Computed values

When the (11-20) surface of GaAlAsSb (space group P3m1) (8.4 Å film) is calculated with r²SCAN (remark: doubtful: it includes the strain energy of another functional's geometry), the surface energy is 0.6 J/m².

When selenium-site antimony in YSeH (space group P-6m2, hexagonal) (sublattice concentration 1/8) is calculated with r²SCAN, the computed maximum gap around the Fermi energy is 1.930 eV and the computed E_gap (HOMO-LUMO) is 0.000 eV.

We ran PET-MAD-S 1.6 (machine-learned potential) on the (11-20) surface of α-GeTe (space group R3m) (4.2 Å film) and found that its surface energy is 0.2 J/m².

When a (110) slab of indium gallium phosphide InGa2P3 (space group Cmc2_1, orthorhombic) (film thickness 7.8 Å) is calculated with PBE, the mean nearest-neighbour (NN) spacing is 2.366 angstrom, the film thickness measured between the outermost atomic centers is 7.294 angstrom and the shortest interatomic distance d_min is 2.290 angstrom.

When a neutral H interstitial in TiIrO4 (space group Cmmm) (24-atom cell, from the pure elements) is calculated with PBE (remark: doubtful: it includes the strain energy of another functional's geometry), the E_f is -0.2 eV.

We ran rev-vdW-DF2 on an atomically thin sheet of lead tin oxide PbSnO2 (space group P4mm, tetragonal) (thickness of 3 layers) and found that its cleaving energy is 0.7 J/m².

We ran PBE+D3 on an atomically thin sheet of P-AuBr (thickness of 2 layers) and found that its EA is 3.2 eV.

We ran PBE on CuGaSSe (space group P3m1) and found that its lattice constant a is 3.928 angstrom, its c-axis lattice parameter is 6.400 angstrom, its D_calc is 4.744 g/cm^3, its mean nearest-neighbour (NN) spacing is 2.345 angstrom and its shortest interatomic distance d_min is 2.315 angstrom.

When the (10-10) surface of MnSe (space group P63/mmc) (13.1 Å film) is calculated with LDA (remark: not the ground state), the electron work function is 5.0 eV.

When neutral fluorine in an interstitial position in rutile-type RuO2 (24-atom simulation cell) is calculated with PBEsol, the greatest distance moved by any host atom is 0.654 angstrom.

When a sheet of InGaSe3 (space group R3m) (2 layers) is calculated with PBE+D4 (remark: doubtful), the electron work function is 6.1 eV.

When an atomically thin sheet of ordered In0.5Al0.5Se0.5Te0.5 is calculated with HSE06 (remark: doubtful), the ionization potential (IP) is 5.2 eV.